{"formula": "bare Ru(0001)", "case": "surface Ru atom (bonded to 9 Ru, and to N and Ti of the adsorbate; 0.2 Å above the adsorbate-free surface's top heavy atom) beside intact adsorbed Ti(NMe2)4, coverage 0.99 per nm²", "xc": "PBEsol ΔSCF on r2SCAN+rVV10 geometries", "remark": "its lab check passed, but had no case like this", "binding energy E_b of the ruthenium 3d5/2 level with respect to the Fermi energy after calibration to one experimental line [eV]": 279.83, "Ru 3d5/2 relative binding energy (substrate line set to zero) [eV]": -0.17}